Computed values

- orthorhombic Mg2Pt2Ga (No. 71): PET-MAD-S 1.6 (machine-learned potential) incompressibility 102 GPa
- YGaF6 (Fm-3m): HSE Poisson's ratio from the Hill-averaged bulk and shear moduli 0.315, vL (polycrystal) 6.634 km/s, polycrystalline transverse sound velocity 3.449 km/s, elastic Debye temperature θD 449.0 K
- monoclinic Cs2CdSbH (No. 11): HSE energy at which optical absorption first reaches 10 per micrometre 2.219 eV, optical reflectivity at a wavelength of 589 nm 27.68 %, n at 589 nm 3.213, Im(ñ) at 589 nm 0.147, n at 193 nm 1.496, Im(ñ) at 193 nm 1.359
- rhombohedral CuCrTe2 (No. 166), under 8 GPa: GGA-PBEsol electronic density of states near the Fermi level (within about 0.2 eV) 0.433 states/eV per atom, mean Fermi velocity ⟨vF⟩ 4.506 10⁵ m/s, spin polarization P close to the Fermi level -17.68 %, max. atomic spin moment ms 2.173 Bohr magnetons
- hexagonal ZrCo6Si6 (No. 191): r²SCAN calculated band gap 0.0 eV
- Bi4SnTe4 (C2/m): GGA-PBEsol calculated band gap 0.0 eV
- monoclinic Ti5Au7 (No. 12): r²SCAN volume per atom 17 Å3/atom
- orthorhombic Cr2CuN (No. 59): GGA-PBEsol electronic density of states near the Fermi level (within about 0.2 eV) 0.847 states/eV per atom
- triclinic Mg2Cd2ZnS5 (No. 1), P1 ordered phase, 60% dissimilar pairs: HSE energy relative to the ordered Cm structure -1.663 meV/atom
- orthorhombic Mg2Pb3Se3S2 (No. 44), uniaxial strain ∥ [100]: +1.5%, transverse dimensions constant: HSE calculated direct band gap 1.453 eV, E_strained − E_unstrained 1.604 meV/atom, uniaxial stress (+ tensile, − compressive) 1.462 GPa
- K3NbO2SeS (Cmc21): r²SCAN calculated band gap 3.3 eV
- Mn2Ni4PtPd (Pmmm), +2.25% biaxial strain in the (001) plane: r²SCAN magnetic moment 1.4 μ_B/atom
- trigonal Hf4SnSe8Te2 (No. 156): r2SCAN+rVV10 lattice parameter a 3.806 Å, cell length c 31.76 Å, theoretical density 7.166 g/cm³, average nearest-neighbor distance 2.704 Å
- orthorhombic Fe8Co3Pt2Ni3 (No. 38), under biaxial strain of -1.6% in the (100) plane: GGA-PBEsol magnetic moment 1.7 μ_B/atom
- hexagonal La2PdNiPb2 (No. 187): HSE elastic stiffness c33 67.63 GPa, elastic stiffness c44 40.12 GPa, Poisson's ratio from the Hill-averaged bulk and shear moduli 0.319, vL (polycrystal) 3.376 km/s, polycrystalline transverse sound velocity 1.741 km/s, elastic Debye temperature θD 198.7 K
- tetragonal Pd5Cu (No. 123), lattice fixed to that of Pd5Ag: GGA-PBEsol electronic density of states near the Fermi level (within about 0.2 eV) 1.846 states/eV per atom
- orthorhombic CoPtPd2 (No. 47): HSEsol electronic density of states near the Fermi level (within about 0.2 eV) 0.462 states/eV per atom, spin polarization P close to the Fermi level -42.90 %, max. atomic spin moment ms 2.501 Bohr magnetons
- triclinic IFCl2 (No. 2): r2SCAN+D3(BJ) theoretical density 3.420 g/cm³, average nearest-neighbor distance 2.228 Å, lattice parameter a 5.519 Å, b lattice parameter 5.522 Å, cell length c 7.562 Å, average first-shell bond length around the F site 1.950 Å
- C4H10Cl2N10Zn (C2/c), +2.4% biaxial strain in the (001) plane: rVV10 E_strained − E_unstrained 0.970 meV/atom, ⟨σ∥⟩ (tension positive) 0.561 GPa
- trigonal Cd4HgZnTe6 (No. 156): Stillinger-Weber (force field) volume per atom 33 Å3/atom
- cubic Ni2SiSe4 (No. 227): DFT-LDA electronic density of states near the Fermi level (within about 0.4 eV) 0.619 states/eV per atom
- monoclinic Pt2Ni3Al5 (No. 12), under biaxial strain of +1.5% in the (001) plane: r²SCAN distance from Ni to its farthest first-shell neighbor 3.045 Å, perpendicular strain ε⊥ along the (001) normal -1.132 %
- monoclinic Au5CoCu4Bi2 (No. 8), lattice fixed to that of Ni5CoCu4Bi2: GGA-PBEsol calculated band gap 0.0 eV
- Hf4NiPd7Pb4 (P-43m): HSE volume per atom 18 Å3/atom